Calculated properties

At the rev-vdW-DF2//r²SCAN+rVV10 level, a full inhibitor layer of tris(dimethylamino)(methyl)silane (bound by SiMe(NMe2)3 + H* → SiC5H15N2* + C2H7N) on amorphous SiO2 with 4.1×10¹⁴ OH/cm² (inhibitor coverage 1.4 nm⁻² (molecules), 1.45 nm² cell) (remark: r2SCAN+rVV10 missed its lab check on layers' densities and losses; one patch of a glass that a learned potential made; the slab has a lower form) shows a mean reaction energy per molecule of -1.23 eV and a reaction energy of putting back the most weakly held molecule of -1.16 eV.